{"compound": "monoclinic Ag₂PF₆", "space_group": "C2/c", "method": "r2SCAN meta-GGA", "C_abs/V of a small sphere in water (400–700 nm) [μm²/μm³]": 1.3, "C_abs/V of a small sphere in water (700–1350 nm) [μm²/μm³]": 22}
{"compound": "monolayer Bi₂Te₂S stacked on monolayer PtO₂", "method": "r2SCAN+rVV10", "interfacial dipole [eV]": -0.311}
{"compound": "trigonal SbTe", "space_group": "P3̄m1", "system": "p-type transport", "method": "r2SCAN with spin–orbit coupling", "remark": "The undoped crystal's own electrons and holes change the coefficient by 10 μV/K or more up to 10¹⁹ per cm³ at 300 K, up to 10²⁰ at 600 K and up to 10²⁰ at 900 K, and the second set's often at heavier doping and lower temperature too. Those values hang on the overlap, and on giving electrons and holes the same relaxation time. r2SCAN can close a real gap. HSE06 gives these bands no gap", "maximum S²σ/τ at 300 K [×10¹⁰ W/(m K² s)]": 5.5, "maximum S²σ/τ at 600 K [×10¹⁰ W/(m K² s)]": 9.1}
{"compound": "monoclinic Mn₂Pd₂PtAu₂", "space_group": "C2/m", "method": "r2SCAN with spin–orbit coupling", "μ_orb of Pt (spins ∥ b) [Bohr magnetons]": 0.019}
{"compound": "orthorhombic BaCu₂O₃", "space_group": "Cmmm", "method": "r2SCAN shifted to the HSE06 gap", "Abbe number (νd)": 8.1}
{"compound": "monoclinic GaVO₃", "space_group": "P2₁/m", "method": "r2SCAN with spin–orbit coupling", "magnetocrystalline anisotropy energy per unit volume [MJ/m³]": 0.080, "magnetic anisotropy energy (MAE) [meV per magnetic atom]": 0.028}
{"compound": "monoclinic AuAsTe₄", "space_group": "C2/m", "method": "r2SCAN+rVV10", "C22 [GPa]": 104, "C23 [GPa]": 31.3}
{"compound": "orthorhombic MgPd₂PtO₆", "space_group": "Cmmm", "system": "Mg-on-Pt antisite defect, Δμ from equilibrium with the host's decomposition products", "method": "r2SCAN with HSE06 band edges", "defect formation energy E^f for a mid-gap Fermi level [eV]": 0.85}
{"compound": "tetragonal LaCoRhSn₂", "space_group": "P4/nmm", "method": "r2SCAN with spin–orbit coupling", "magnetocrystalline anisotropy energy per unit volume [MJ/m³]": -0.57, "magnetic anisotropy energy (MAE) [meV per magnetic atom]": -0.38}
{"compound": "rhombohedral Sc₇CCl₁₂", "space_group": "R3", "method": "HSE06 hybrid DFT", "magnitude of the largest Sc magnetic moment within atomic spheres [Bohr magnetons]": 0.40}
{"compound": "trigonal Ce₂(CN₂)N₂", "space_group": "P3̄m1", "system": "T = 300 K", "method": "r2SCAN meta-GGA", "phonon frequency below which 50% of the heat is carried [1/cm]": 73}
{"compound": "SrSnV2O8", "space_group": "C2/c", "system": "V on Sn's site, in the growth that favours it most", "method": "r2SCAN with HSE06 band edges", "defect formation energy at the valence band maximum (q = 0) [eV]": 0.26}
{"compound": "cubic Ba₄Ta₃VO₁₂", "space_group": "Im3̄m", "method": "r2SCAN meta-GGA", "Curie temperature (Tc) [K]": 317, "T_ord (mean field) [K]": 387, "asymptotic Curie temperature [K]": 387, "spin-wave exchange stiffness D [meV Å²]": 1190, "exchange stiffness coefficient [pJ/m]": 3.5}
{"compound": "BiBrTe on MoS2", "method": "HSE06 with a spin-orbit shift", "calculated band gap Eg of MoS₂ [eV]": 2.074, "calculated band gap Eg of BiBrTe [eV]": 1.226}
{"compound": "Ni9ZnAs2", "space_group": "I4/mmm", "method": "r2SCAN with spin–orbit coupling", "magnetocrystalline anisotropy energy per unit volume [MJ/m³]": 0.29, "magnetic anisotropy energy (MAE) [meV per magnetic atom]": 0.048}
{"compound": "Tl (0001)/BeO (101̄0) (wurtzite structure) interface", "method": "r2SCAN+rVV10", "interfacial distance [Å]": 2.97}